Computed values

With hybrid DFT (HSE06), we obtain for Cd2ZnHg3S3Se3 in Cm a calculated band gap of 0.84 eV.
Calculations on a neutral Ir vacancy (11-fold site) in Zr2Ir3In2 in R-3m (28-atom cell, from the pure elements) with DFT (LDA) (remark: doubtful: it includes the strain energy of another functional's geometry) yield a formation energy of 2.20 eV.
With DD-r2SCANH, we obtain for the Co_{Ru} defect in Ba3 Na1 O6 Ru1 in No. 167 (on 1 of 4 sublattice sites) (remark: not the ground state) a calculated widest gap near the Fermi level of 2.562 eV, a calculated gap between filled and empty levels of 2.562 eV, a net spin moment of the cell of 11 μB and a largest spin moment on one atom of 2.007 μB.
Calculations on the Mn_{Zn} defect (site 4 of 5) in Cd1 O6 Zn5 in No. 6 (on 1 of 10 sublattice sites) with hybrid DFT (HSE06) yield a substitution energy of -0.61 eV.